DFT results

Compound	Case	Functional	Remark	Isotropic ⁵⁷Fe hyperfine coupling a [MHz]	Axial ⁵⁷Fe hyperfine coupling b (A∥ = a + 2b) [MHz]
hexagonal gallium(III) nitride	complex formed by Fe at the Ga position and B at the Ga position (Fe_Ga–B_Ga), charge 0, spin 5/2, about C1 symmetry, nucleus: Fe with 4 N at 1.95 to 2.02 Å, part of the defect and with the most spin	DD-PBE0 on HSE06 geometries	transition-metal guests' couplings missed their lab check; the orbital term is left out, and may be large	-14.5	-0.17
β-gallium(III) oxide	complex formed by Li at the Ga position and Fe at the Ga position (Li_Ga–Fe_Ga), charge 0, spin 5/2, on the Ga site with 4 O at a mean 1.84 Å and the Ga site with 6 O at a mean 2.00 Å, about C1 symmetry, nucleus: Fe with 6 O at 1.73 to 2.11 Å, part of the defect and with the most spin	r2SCAN on HSE06 geometries	transition-metal guests' couplings missed their lab check; the orbital term is left out, and may be large	-11.9	-3.53